Calculated properties

r²SCAN gives TiDyGe (P4/nmm, tetragonal) a mean net atomic charge of Dy from Bader analysis of 1.39 e, a mean net atomic charge of Ti from Bader analysis of 0.77 e and a mean net atomic charge of Ge from Bader analysis of -2.16 e.
r²SCAN predicts that Zn₂Ho (Imma, orthorhombic) has a mean net atomic charge of Ho from Bader analysis of 1.52 e and a mean net atomic charge of Zn from Bader analysis of -0.76 e.
r²SCAN predicts that ScZr (Cmcm) has a mean net atomic charge of Sc from Bader analysis of 1.12 e and a mean net atomic charge of Zr from Bader analysis of -1.12 e.
r²SCAN predicts that ScZnLa₂Se₅ (Cmc2₁, orthorhombic) has a mean net atomic charge of La from Bader analysis of 1.77 e, a mean net atomic charge of Zn from Bader analysis of 0.76 e, a mean net atomic charge of Sc from Bader analysis of 1.72 e and a mean net atomic charge of Se from Bader analysis of -1.21 e.
r²SCAN gives Ag₃Sr₂Ba (P4/mmm, tetragonal) a mean net atomic charge of Ba from Bader analysis of 1.11 e, a mean net atomic charge of Sr from Bader analysis of 1.29 e and a mean net atomic charge of Ag from Bader analysis of -1.23 e.
r²SCAN+rVV10 predicts that MnH₂Te₂ (C2/m, monoclinic) has a mean net atomic charge of Mn from Bader analysis of 0.86 e, a mean net atomic charge of H from Bader analysis of -0.01 e and a mean net atomic charge of Te from Bader analysis of -0.42 e.
r²SCAN predicts that rhombohedral trinickel diselenide has a mean net atomic charge of Ni from Bader analysis of 0.28 e and a mean net atomic charge of Se from Bader analysis of -0.42 e.
r²SCAN+rVV10 predicts that MgSbO2Br (P21/m) has a mean net atomic charge of Mg from Bader analysis of 1.75 e, a mean net atomic charge of Sb from Bader analysis of 1.91 e, a mean net atomic charge of O from Bader analysis of -1.45 e and a mean net atomic charge of Br from Bader analysis of -0.77 e.
r²SCAN+U predicts that NiNa₄SeO₆ (C2, monoclinic) has a mean net atomic charge of Na from Bader analysis of 0.86 e, a mean net atomic charge of Ni from Bader analysis of 1.28 e, a mean net atomic charge of Se from Bader analysis of 2.75 e and a mean net atomic charge of O from Bader analysis of -1.25 e.
r²SCAN+rVV10 gives C₉H₁₃Cl₃N₂O (P1̄, triclinic) a mean net atomic charge of C from Bader analysis of 0.33 e, a mean net atomic charge of H from Bader analysis of 0.11 e, a mean net atomic charge of O from Bader analysis of -1.27 e, a mean net atomic charge of N from Bader analysis of -1.23 e and a mean net atomic charge of Cl from Bader analysis of -0.25 e.
r²SCAN+rVV10 gives NbHfSe₄ (C2/m, monoclinic) a mean net atomic charge of Hf from Bader analysis of 1.99 e, a mean net atomic charge of Nb from Bader analysis of 1.67 e and a mean net atomic charge of Se from Bader analysis of -0.92 e.
r²SCAN predicts that RhVH (P4/mmm, tetragonal) has a mean net atomic charge of V from Bader analysis of 1.12 e, a mean net atomic charge of Rh from Bader analysis of -0.70 e and a mean net atomic charge of H from Bader analysis of -0.43 e.
r²SCAN+rVV10 gives C₄H₁₀N₁₄O₃ (P1̄, triclinic) a mean net atomic charge of C from Bader analysis of 0.82 e, a mean net atomic charge of H from Bader analysis of 0.49 e, a mean net atomic charge of O from Bader analysis of -0.55 e and a mean net atomic charge of N from Bader analysis of -0.47 e.
r²SCAN gives ZnCu₅ (C2/m, monoclinic) a mean net atomic charge of Cu from Bader analysis of -0.05 e and a mean net atomic charge of Zn from Bader analysis of 0.24 e.
r²SCAN predicts that Pu3Si2 (P21/c) has a mean net atomic charge of Pu from Bader analysis of 0.86 e and a mean net atomic charge of Si from Bader analysis of -1.29 e.
r²SCAN gives ZnNi₆La₁₂ (Im3̄, cubic) a mean net atomic charge of La from Bader analysis of 0.85 e, a mean net atomic charge of Ni from Bader analysis of -1.35 e and a mean net atomic charge of Zn from Bader analysis of -1.59 e.